First-principles data

hexagonal Ir2Y2I [No. 187] by PBE → energy of formation -0.9 eV/atom
GaAlSb2 [P-4m2] by HSE06 → theoretical least direct gap 1.27 eV
cubic PtYb(110) [No. 221] by r²SCAN+rVV10 → work function 3.2 eV
GaN: the GaN(10−10) surface with 4 Mg added and 3 Ga removed, structure 270073 by PBEsol → energy from the start 0.26 eV